Calculated properties

| Formula | Symmetry | lab value | Functional | Result |
|---|---|---|---|---|
| Mo3BN5 | P1 | - | r2SCAN | net magnetic moment μ 0.0 μB/atom |
| TcZrO4 | I-4m2 | - | r2SCAN | average volume per atom 13 Å^3/atom |
| PdLi22Te12 | P-4m2 | - | r2SCAN | enthalpy of formation -1.1 eV/atom |
| NiZnLa2S6 | P1 | - | r2SCAN+rVV10 | maximum magnetic moment on an individual atom 1.11 μB; saturation magnetization 0.01 T; abs((N_↑ − N_↓)/(N_↑ + N_↓)) at EF 20 % |
| Cu2O | Fd-3m | - | r2SCAN | net magnetic moment μ 0.0 μB/atom |
| Ti2OsO6 | Pmn21 | - | r2SCAN+U | net magnetic moment μ 0.0 μB/atom |
| SrSc2IrO6 | P1 | - | r2SCAN | enthalpy of formation -2.8 eV/atom |
| Sn7Tl5LiCs6 | Cm | - | r2SCAN | average volume per atom 41 Å^3/atom |
| VMoF8 | C2/m | - | HSE06+D3 | calculated Eg 1.5 eV |
| HfNbSi2 | P21/c | - | r2SCAN | net magnetic moment μ 0.0 μB/atom |
| Nb3YO6 | P-62m | - | HSE06 | calculated Eg 1.9 eV |
| TaCo3O6 | R3 | - | r2SCAN+U | shear modulus G 70 GPa; Young's modulus (Y) 185 GPa |
| Al2Be6O9 | P-31m | - | r2SCAN | enthalpy of formation -3.0 eV/atom |
| YSi2N3 | P-31m | - | r2SCAN | calculated direct gap Eg^dir 1.75 eV |
| silver indium selenide | P3m1 | AgInSe2 (I-42d): band gap 1.18 eV | HSE06 | calculated direct gap Eg^dir 1.11 eV |
| Be3CaO4 | P-62c | - | r2SCAN | net magnetic moment μ 0.0 μB/atom |